Computed values

Within r²SCAN+rVV10//rev-vdW-DF2, SiH2I2 adsorbed on Co/Si-terminated CoSi(100) precovered with 3.2 Me-amd per nm² (1.56 nm² cell, Me-amd: N,N'-dimethylacetamidinate) (remark: the same calculation in rev-vdW-DF2 missed its lab check on clean surfaces; it may split as it lands; the layer has a lower arrangement that the search missed; the slab's lower magnetic state isn't used) is found to have an adsorption energy (negative values indicate binding) of -0.62 eV. SiH2(NHtBu)2 adsorbed on bare bixbyite In2O3(111) (coverage 0.56 per nm², intact) was studied in r²SCAN+rVV10 (remark: not checked against measurements; at best metastable, as a reacted form is lower in r2SCAN+rVV10), where its E_ads (negative for stable adsorption) equals -2.07 eV. RuCp2 adsorbed on bare amorphous HfO2 (coverage 0.84 per nm², intact) was studied in r²SCAN+rVV10 (remark: not checked against measurements; one small patch, and a learned potential made the glass), where its E_ads (negative for stable adsorption) equals -1.18 eV. SiH3Cl adsorbed on Si-terminated CoSi2(111) precovered with 2.7 Me-amd per nm² (1.49 nm² cell, Me-amd: N,N'-dimethylacetamidinate) was studied in r²SCAN+rVV10//rev-vdW-DF2 (remark: the same calculation in rev-vdW-DF2 missed its lab check on clean surfaces; the layer has a lower arrangement that the search missed), where its adsorption energy (negative values indicate binding) equals -0.59 eV.